Computed values

the gas-phase reaction InPhCl2 → InCl2 + Ph / ωB97M(2)//PBE0-D3(BJ) (remark: not checked against measurements) / bond dissociation enthalpy at 298 K 310.6 kJ/mol
gas-phase reaction NbF4(hmds) → NbF4 + hmds, hmds: bis(trimethylsilyl)amido / ωB97M-V//PBE0-D3(BJ) (remark: not checked against measurements) / bond dissociation enthalpy at 298 K 375.4 kJ/mol / Gibbs free energy of reaction at 298 K and 1 bar 307 kJ/mol / Gibbs free energy of reaction at 500 K and 1 bar 260 kJ/mol / Gibbs free energy of reaction at 700 K and 1 bar 214 kJ/mol
the gas-phase reaction MoF6 → MoF5 + F / PBE0-D3(BJ) / bond dissociation enthalpy at 298 K 352.1 kJ/mol / ΔS_rxn at 298 K and 1 bar 172 J/(mol K)
the gas-phase reaction Co(acac)3 → Co(acac)2 + acac, acac: acetylacetonato / ωB97M-V//PBE0-D3(BJ) (remark: not checked against measurements; the functionals disagree widely) / bond dissociation enthalpy at 298 K 177.7 kJ/mol / Gibbs free energy of reaction at 298 K and 1 bar 101 kJ/mol / Gibbs free energy of reaction at 500 K and 1 bar 46 kJ/mol / Gibbs free energy of reaction at 700 K and 1 bar -8 kJ/mol
gas-phase reaction AlCl2(NHMe) → AlCl2 + NHMe / ωB97M-V//PBE0-D3(BJ) (remark: not checked against measurements) / bond dissociation enthalpy at 298 K 420.6 kJ/mol / Gibbs free energy of reaction at 298 K and 1 bar 369 kJ/mol / Gibbs free energy of reaction at 500 K and 1 bar 333 kJ/mol / Gibbs free energy of reaction at 700 K and 1 bar 298 kJ/mol
gas-phase reaction AlCl2(OtBu) → AlCl(OtBu) + Cl / ωB97M(2)//PBE0-D3(BJ) (remark: not checked against measurements) / bond dissociation enthalpy at 298 K 486.2 kJ/mol
the gas-phase reaction NI2 → NI + I / ωB97M-V//PBE0-D3(BJ) (remark: not checked against measurements) / bond dissociation enthalpy at 298 K 114.2 kJ/mol / Gibbs free energy of reaction at 298 K and 1 bar 80 kJ/mol / Gibbs free energy of reaction at 500 K and 1 bar 57 kJ/mol / Gibbs free energy of reaction at 700 K and 1 bar 34 kJ/mol
gas-phase reaction ZrCl4 → ZrCl3 + Cl / r2SCAN-D4//PBE0-D3(BJ) (remark: not checked against measurements) / bond dissociation enthalpy at 298 K 481.3 kJ/mol
gas-phase reaction BBr3(NMe3) → BBr3 + NMe3 / ωB97M(2)//PBE0-D3(BJ) (remark: this method missed its lab check) / bond dissociation enthalpy at 298 K 144.9 kJ/mol
gas-phase reaction AuMe3(thf) → AuMe3 + THF, thf: tetrahydrofuran / ωB97M(2)//PBE0-D3(BJ) (remark: this method missed its lab check) / bond dissociation enthalpy at 298 K 87.5 kJ/mol
gas-phase reaction IrCl(CO)2 → Ir(CO)2 + Cl / ωB97M-V//PBE0-D3(BJ) (remark: not checked against measurements; spin-orbit coupling is treated only roughly) / bond dissociation enthalpy at 298 K 365.7 kJ/mol / Gibbs free energy of reaction at 298 K and 1 bar 330 kJ/mol / Gibbs free energy of reaction at 500 K and 1 bar 306 kJ/mol / Gibbs free energy of reaction at 700 K and 1 bar 281 kJ/mol
the gas-phase reaction Pd(triaz)2 → Pd(triaz) + triaz, triaz: 1,3-diisopropyltriazenido / ωB97M(2)//PBE0-D3(BJ) (remark: not checked against measurements) / bond dissociation enthalpy at 298 K 349.0 kJ/mol
the gas-phase reaction B(SMe)3 → B(SMe)2 + SMe / r2SCAN-D4//PBE0-D3(BJ) (remark: not checked against measurements) / bond dissociation enthalpy at 298 K 387.3 kJ/mol
gas-phase reaction Al(CF3)3 → Al(CF3)2 + CF3 / ωB97M(2)//PBE0-D3(BJ) (remark: not checked against measurements) / bond dissociation enthalpy at 298 K 314.4 kJ/mol
the gas-phase reaction Fe(CO)4(NMe3) → Fe(CO)3(NMe3) + CO / CCSD(T)//PBE0-D3(BJ) (remark: a ground state's spin is unsure; a large T1 diagnostic; the program warned about an electronic state) / bond dissociation enthalpy at 298 K 134.3 kJ/mol
the gas-phase reaction AlCl(NH2)2 → AlCl(NH2) + NH2 / r2SCAN-D4//PBE0-D3(BJ) (remark: not checked against measurements) / bond dissociation enthalpy at 298 K 422.7 kJ/mol